First-principles data

With r2SCAN meta-GGA, we obtain for the 197Au Mössbauer parameters of Au1 O1 Ti1 Zr2 (space group P4/mmm) a quadrupole splitting (Au) of -0.84 mm/s, a field gradient Vzz (Au) of -7.94 ×10²¹ V/m² and a field gradient's asymmetry (Au) of 0.13.
With r²SCAN + SOC, we obtain for holes in Ba2YGaS5 (space group P-1) a Seebeck coefficient at 300 K (doping 1e+21 per cm³) of 53 μV/K.
With r²SCAN + SOC, we obtain for As1 Ca1 Co2 P1 (space group I4mm) an orbital moments (spins along c, Co) of 0.027 μB and an orbital moments (spins along a, Co) of 0.019 μB.
With r²SCAN with HSE06 band edges, we obtain for Gd replacing Ag in Ag1 As1 O4 Sr1 (space group Cmcm) (μi fixed by the host's decomposition phases) a formation energy with Fermi level in mid gap of 2.34 eV.
With r²SCAN + SOC, we obtain for paraelectric hexagonal YMnO3 an orbital moments (spins along c, Mn) of 0.004 μB and an orbital moments (spins along a, Mn) of -0.016 μB.
Calculations on Ag2SnF6 (space group P42/mnm) with r²SCAN + SOC (remark: The undoped crystal's own electrons and holes change the coefficient by 10 μV/K or more up to 10¹⁸ per cm³ at 900 K, and the second set's often at heavier doping and lower temperature too. Those values hang on the gap, and on giving electrons and holes the same relaxation time. r2SCAN usually makes a gap too narrow. HSE06 gives these bands a gap of 3.17 eV; The holes are so heavy that they may hop rather than move in bands, which the calculation assumes) yield a undoped Seebeck coefficient (a, 900 K) of -828 μV/K and a undoped Seebeck coefficient (c, 900 K) of -910 μV/K.
With r2SCAN meta-GGA, we obtain for Cd2 O1 S1 (space group Cmc21) a rms displacement at 298 K (S, a) of 0.108 Å, a rms displacement at 298 K (S, b) of 0.117 Å and a rms displacement at 298 K (S, c) of 0.136 Å.
With r2SCAN meta-GGA, we obtain for MnFeOTe (space group P21/m) a site moments (Mn) of 3.82 μB, a site moments (Fe) of -2.88 μB and a site moments (Te) of -0.05 μB.
With DD-RSH-CAM, we obtain for a Cu-site vacancy in Ba2 Cd2 Cu2 S5 (space group C2/m) (remark: further charges may be stable) a transition level above valence band (0/-1) of 0.84 eV and a transition level below conduction band (0/-1) of 1.93 eV.
Calculations on Ag2 Ir1 Na3 O6 (space group C2/m) with r2SCAN meta-GGA yield a field gradient Vzz (Ir) of 1.99 ×10²¹ V/m², a field gradient's asymmetry (Ir) of 0.11, a quadrupole coupling size (Ir) of 39.3 MHz and a highest NQR line (Ir) of 19.7 MHz.
With r2SCAN meta-GGA, we obtain for Ge1 Pt5 Zn1 (space group P4/mmm) a field gradient Vzz (Ge) of 0.17 ×10²¹ V/m².
With r2SCAN meta-GGA, we obtain for Ca1 Ir2 Nb1 V1 (space group I-4m2) a mean spins with what they induce (V) of 0.24 μB.
With r²SCAN+rVV10, we obtain for the 197Au Mössbauer parameters of Au1 Cl5 Ga1 (space group C2/c) a quadrupole splitting (Au) of 1.39 mm/s, a field gradient Vzz (Au) of 11.6 ×10²¹ V/m² and a field gradient's asymmetry (Au) of 0.92.
Calculations on Ag6 Ba12 Zn1 (space group Im-3) with r2SCAN meta-GGA yield a field gradient Vzz (Zn) of 0.00 ×10²¹ V/m².
Calculations on amorphous Nb0.9Si0.1O2.45 on monolayer MoSe2 with r²SCAN with hybrid band edges (remark: a learned potential made the glass; this method failed its lab check) yield an electron barrier of -0.124 eV.
With r2SCAN meta-GGA, we obtain for the 197Au Mössbauer spectrum of Cs2NaAu3F12 (space group R-3) a quadrupole splitting (Au) of -1.94 mm/s, a field gradient Vzz (Au) of -18.3 ×10²¹ V/m² and a field gradient's asymmetry (Au) of 0.10.
Calculations on S replacing F in L-SbOF with r²SCAN+rVV10 with HSE06 band edges (remark: further charges may be stable) yield a transition level above valence band (+3/+1) of 0.53 eV.
With r²SCAN + SOC, we obtain for InTe (space group R3m) (remark: The undoped crystal's own electrons and holes change the coefficient by 10 μV/K or more up to 10¹⁸ per cm³ at 900 K, and the second set's often at heavier doping and lower temperature too. Those values hang on the gap, and on giving electrons and holes the same relaxation time. r2SCAN usually makes a gap too narrow. HSE06 gives these bands a gap of 0.90 eV) a undoped Seebeck coefficient with scattering by density of states (300 K) of 683 μV/K.
Calculations on Au2 Pd3 Ti2 (space group C2/m) with r2SCAN meta-GGA yield a quadrupole coupling size (Au) of 85.3 MHz and a highest NQR line (Au) of 46.8 MHz.
With r²SCAN + SOC, we obtain for Cr1 Ge2 Li1 O6 (space group C2/c) an orbital moments (spins along [0.16 0 1], Cr) of -0.026 μB.
Calculations on the 193Ir Mössbauer parameters of Ba6 Bi2 Ir1 (space group P21/c) with r²SCAN+rVV10 yield a quadrupole splitting (Ir) of 0.82 mm/s, a field gradient Vzz (Ir) of 4.77 ×10²¹ V/m² and a field gradient's asymmetry (Ir) of 0.88.
With r²SCAN+rVV10, we obtain for MgHg2Te3 (space group Cmc21) a rms displacement along one axis at 298 K (Mg) of 0.155 Å, a rms displacement along one axis at 298 K (Hg) of 0.203 Å and a rms displacement along one axis at 298 K (Te) of 0.149 Å.
With r²SCAN+rVV10, we obtain for the Al (111)/matlockite-structured LaOCl (001) interface a spacing of 3.29 Å.
With HSE06 hybrid DFT, we obtain for Si on P's site in wurtzite BP (space group P63mc) a transition level above valence band (0/-1) of 0.08 eV and a transition level below conduction band (0/-1) of 1.63 eV.